First-principles data

Crystal; Symmetry; System; Functional; Remark; Result
Ti3Co2Cu3; P-62m; (10-10) surface, 16.8 Å film; r2SCAN+rVV10; -; mean density of states in a window of roughly ±0.2 eV centred on E_F 0.706 states/eV per atom
MgPtNiAl; F-43m; (110) surface, 12.8 Å film; r2SCAN-L; -; mean density of states in a window of roughly ±0.2 eV centred on E_F 0.514 states/eV per atom
NiCuSn₂; P3̄m1, #164; -; hybrid DFT (HSE06); -; "mean density of states in a window of roughly ±0.2 eV centred on E_F 0.293 states/eV per atom; avg. Fermi velocity v_F 11.61 10⁵ m/s"
Pd₃In; P6₃/mmc, #194; -; DFT-PBEsol; -; mean density of states in a window of roughly ±0.2 eV centred on E_F 0.817 states/eV per atom
TlSe-type In₀.₅Ga₀.₅Se; -; -; PBEsol+D3; -; mean density of states in a window of roughly ±0.2 eV centred on E_F 0.115 states/eV per atom
(100) LaAuZn₂In surface; I4̄m2, #119; 8.7 Å thin film; TASK; doubtful; mean density of states in a window of roughly ±0.2 eV centred on E_F 0.412 states/eV per atom
(010) Ni₅Ge surface; Cmmm, #65; 5.2 Å thin film; DFT (r2SCAN); -; "mean density of states in a window of roughly ±0.2 eV centred on E_F 0.926 states/eV per atom; degree of spin polarisation around E_F -61.14 %; largest local magnetic moment (spin contribution) 0.460 Bohr magnetons"
BaCo₂N₂; -; (101) surface slab, thickness t ≈ 8 Å (ordered-cell indices); BEEF-vdW; -; mean density of states in a window of roughly ±0.2 eV centred on E_F 0.503 states/eV per atom